Computed values

With PBE+U, we obtain for orthorhombic Gd<sub>2</sub>Pt<sub>3</sub>Si<sub>2</sub> (space group No. 55) a net magnetic moment μ of 0.00 Bohr magnetons per atom.
With optB88-vdW, we obtain for GeSi3O8 (space group C2) (-1.5% uniaxial strain along [010], other dimensions held) a m<sub>e</sub>* of 0.57 m_0.
With PET-OMAD-S (machine-learned potential), we obtain for trigonal Hf<sub>2</sub>MoN<sub>3</sub> (space group No. 164) a Hill shear modulus of 90.56 GPa, a Young's modulus (Voigt–Reuss–Hill average) of 244.6 GPa, an elastic constant C<sub>11</sub> of 382.6 GPa, an elastic constant C<sub>12</sub> of 258.2 GPa, an elastic constant C<sub>13</sub> of 185.9 GPa and an elastic constant C<sub>33</sub> of 424.6 GPa.
With GGA-PBE, we obtain for trigonal CoCuSbP (space group No. 156) (biaxial ε<sub>∥</sub> = -1%, (11-20) plane) a volume of 15.8 A^3/atom.
Calculations on PtMoS4 (space group P-3m1) with GFN1-xTB (tight binding) (remark: doubtful: it relaxed to a cell whose proportions differ from the given one's by over 8%) yield a min. optical phonon freq. at Γ (imag. as negative) of 11.01 1/cm.
With HSE, we obtain for cadmium thiochromite thiospinel (ferromagnetic configuration) a theoretical E<sub>gap</sub> of 1.82 eV. In the lab, CdCr2S4 (spinel, Fd-3m) shows an optical gap of 1.6 eV (298 K).
With CHGNet 0.3.0 (machine-learned potential), we obtain for CdZnSi2O6 (space group R3) (+3% uniaxial strain along [1-100]) a volume of 10.8 A^3/atom.
Calculations on tetragonal lithium metatantalate (LiTaO<sub>3</sub>) (space group No. 127) with r²SCAN (remark: doubtful: it includes the strain energy of another functional's geometry) yield a relative energy vs. the Pnma polymorph of -11.98 meV per atom.
With GGA-PBEsol, we obtain for monoclinic Ba<sub>2</sub>BiTaO<sub>6</sub> a volume of 15.7 A^3/atom.
Calculations on orthorhombic GeTeO<sub>4</sub> (space group No. 65) with LDA (VWN) yield a theoretical lowest direct bandgap of 1.644 eV.
Calculations on α-cristobalite SiO2 (space group P41212) with GGA-PBE yield a theoretical E<sub>gap</sub> of 5.46 eV. When SiO2 (amorphous, fused silica) is measured, the band gap is 9.0 eV (298 K).
With GW (G₀W₀@PBE), we obtain for macedonite (lead(II) titanate) a theoretical lowest direct bandgap of 3.699 eV.
Calculations on tetragonal GdNi<sub>2</sub>Si<sub>2</sub> (space group No. 139) with r2SCAN+rVV10 yield a net magnetic moment μ of 1.46 Bohr magnetons per atom.
With PET-OMat-S (machine-learned potential), we obtain for trigonal CdCu<sub>3</sub>O<sub>4</sub> (space group No. 156) a volume of 12.8 A^3/atom.
With GGA-PBEsol, we obtain for monoclinic Sc<sub>2</sub>In<sub>3</sub>GaN<sub>6</sub> (space group No. 8) (biaxial ε<sub>∥</sub> = -1.2%, (001) plane) a lattice parameter a of 9.994 Å, a cell parameter along the b axis of 4.511 Å, a cell length c of 6.409 Å, a crystal density of 7.077 g cm⁻³, a mean nearest-neighbor separation of 2.178 Å and a smallest first-neighbour distance of nitrogen of 2.111 Å.
Calculations on titanium(IV) oxide-II (+1% [001] uniaxial strain) with GGA-PBEsol yield a maximum distance from Ti to its first-shell neighbors of 2.080 Å and an avg. transverse strain ε<sub>T</sub> of -0.324 %.